Calculated properties

compound	system	theory	remark	Bader effective charge of Nb at its stable site, positive for electron loss [e]	volume assigned to niobium at rest by Bader partitioning of the charge density [Å³]	magnetic moment of Nb at rest (not at a saddle point) [μB]	first-neighbour distance of the Nb atom at its local energy minimum [Å]
Nb interstitial in a-Ni50Ta50	seeded in the largest open-volume sites and relaxed, site-averaged	r2SCAN meta-GGA	a learned potential made the glass	0.58	15.4	0	2.53